Compound & Space group & Case & Functional & Result \\
\hline
Br$_3$OW & C2/m & under uniaxial strain of -1% in the [100] direction & r2SCAN+rVV10 & longest Br bond length in the first coordination shell 2.640 Å \\
Br$_2$CdCl$_2$K$_2$ & C2/m & (001) plane strained biaxially by -2.25% & DFT-HSE06 & longest Br bond length in the first coordination shell 2.842 Å; strain perpendicular to the (001) plane 2.145 % \\
Br$_6$PRb & C2/m & (001) plane strained biaxially by +3% & DFT-HSE06 & longest Br bond length in the first coordination shell 2.356 Å; strain perpendicular to the (001) plane -0.729 % \\
BrS & Aea2 & P = 4 GPa & HSE06+D3 & longest Br bond length in the first coordination shell 2.231 Å; change in cell volume -28.05 % \\